DFT results

Crystal; Symmetry; Case; Functional; Remark; E_form [eV]
Cd2 S3 Se1 Zn2; No. 42; neutral native S interstitial (S_{i}), 32-atom supercell, referenced to the pure elements; PBEsol; -; 1.4
Fe4 Ni4 Pt5; No. 2; neutral Fe-site vacancy (V_{Fe}), 26-atom supercell, referenced to the pure elements; HSE06; doubtful: it includes the strain energy of another functional's geometry; 1.7
Cd1 Mg1 S6 Zn4; No. 146; neutral Cd-site vacancy (V_{Cd}), 48-atom supercell, referenced to the pure elements; HSE06; doubtful: it includes the strain energy of another functional's geometry; 4.9
barium cadmium pyrophosphate (BaCdP2O7); No. 2; neutral P antisite on the Cd site (P_{Cd}), 44-atom supercell, referenced to the pure elements; PBEsol; -; 2.9
Ba7 Bi3 O2; No. 139; neutral O-site vacancy (V_{O}), 24-atom supercell, referenced to the pure elements; HSE06; doubtful: it includes the strain energy of another functional's geometry; 6.2
GeSi13C2; Cm; neutral Si vacancy (site 3 of 10), 32-atom cell, from the pure elements; vdW-DF-C09; doubtful: it includes the strain energy of another functional's geometry; 0.9
InAl3P3As; Pmm2; neutral P vacancy (site 3 of 3), 64-atom cell, from the pure elements; r2SCAN; -; 4.8
CsTlBr2; R-3m; neutral Cs vacancy, 28-atom cell, from the pure elements; TM; doubtful: it includes the strain energy of another functional's geometry; 4.3
Sn4Ge2S3Te3; Pm; neutral Sn-on-Te antisite (next to 6 Sn), 24-atom cell, from the pure elements; PBEsol; -; 1.2
NpPd3; Pm-3m; neutral Pd vacancy, 32-atom cell, Pd-rich; PBEsol; -; 1.8
Cu2 Mn1 Se4 Si1; No. 121; neutral Cu-site vacancy (V_{Cu}), 32-atom supercell, referenced to the pure elements; r2SCAN; -; 0.3
Ru3 Si2 Ta2; No. 160; neutral Si antisite on the Ru site (Si_{Ru}) (site 1 of 3), 28-atom supercell, referenced to the pure elements; PET-OMat-S (machine-learned potential); -; 3.0
magnesium hafnate (MgHfO3); No. 148; neutral Hf antisite on the Mg site (Hf_{Mg}), 40-atom supercell, referenced to the pure elements; r2SCAN+D3(BJ); -; 2.5
Al1 Mn1 Sc1; No. 74; neutral Mn antisite on the Al site (Mn_{Al}), 36-atom supercell, referenced to the pure elements; r2SCAN+rVV10; doubtful: it includes the strain energy of another functional's geometry; -4.1
Hf1 Si1 Ti1; No. 62; neutral Si-site vacancy (V_{Si}), 24-atom supercell, referenced to the pure elements; PBEsol; -; 3.8
P1 Ru1 Sr1 Zn1; No. 129; neutral Ru-site vacancy (V_{Ru}), 32-atom supercell, referenced to the pure elements; r2SCAN+rVV10; -; 2.0
Ir1 La1 Zn11; No. 2; neutral O interstitial defect (O_{i}), 26-atom supercell, referenced to the pure elements; HSE06; doubtful: it includes the strain energy of another functional's geometry; -2.1
Nb2 P3 Ta1; No. 8; neutral Nb-site vacancy (V_{Nb}) (site 4 of 4), 48-atom supercell, referenced to the pure elements; r2SCAN+D3(BJ); -; 5.0
L12 LaSn3; Pm-3m; neutral Sn interstitial, 32-atom cell, Sn-rich; PET-OMAD-S (machine-learned potential); -; 1.7
Hf1 Li2 O6 Te1; No. 146; neutral Hf-site vacancy (V_{Hf}), 70-atom supercell, referenced to the pure elements; HSE06; doubtful: it includes the strain energy of another functional's geometry; 18.4
Ge2 P1 S3 Sc6; No. 12; neutral Ge-site vacancy (V_{Ge}), 36-atom supercell, referenced to the pure elements; optPBE-vdW; doubtful: it includes the strain energy of another functional's geometry; 2.0
SrCaAg2As2; P-3m1; neutral As interstitial, 24-atom cell, from the pure elements; SevenNet-l3i5 (machine-learned potential); -; 1.1
CoC4N2H8O4; No. 12; neutral C-site vacancy (V_{C}) (3-fold site), 38-atom supercell, referenced to the pure elements; r2SCAN; doubtful: it includes the strain energy of another functional's geometry; 4.8
Ca2 Hg1 I4; No. 166; neutral Hg-site vacancy (V_{Hg}), 28-atom supercell, referenced to the pure elements; SCAN; doubtful: it includes the strain energy of another functional's geometry; -0.1